At the RPBE level, Co at the Σ11 (113)[1-10] symmetric tilt grain boundary of fcc Cu (one solute atom per 0.85 nm²) (remark: the same calculation in r2SCAN missed its lab check) shows an energy change on moving the solute from a substitutional site in bulk Cu to the most stable segregation site of 0.01 eV.
According to dielectric-dependent r2SCAN hybrid on r2SCAN geometries, In_Si at the 60° perfect dislocation in Si (space group Fd-3m, No. 227) (Burgers vector 1/2⟨110⟩, line along ⟨110⟩, glide plane (111), core structure: glide set, with a 5/7 ring and its core atoms paired along the line, one defect per 15.4 Å of line) (remark: the same calculation in r2SCAN missed its lab check) has an E_b to the dislocation (q = -1, E_b > 0 attractive) of 1.23 eV.
According to PBEsol on r2SCAN geometries, an additional cesium atom in the amorphous SiO₂ matrix (charge +1, mean over cells) (remark: the same calculation in r2SCAN missed its lab check; a learned potential made the glass) has a ΔE‡ for 10 Å migration from the lowest-energy site of 1.62 eV.
According to HSE06-D3(BJ)//r2SCAN+rVV10, the reaction Al* + 3 F* + 2 Hhfac(g) → Al vacancy + AlF(hfac)2(g) + 2 HF(g) at a top Al atom (originally bonded to 5 F) on (11-20) surface of α-AlF₃ (1.39 nm² cell) (remark: r2SCAN+rVV10 missed its lab check on which materials etch) has an overall energy of reaction per atom etched of 2.87 eV.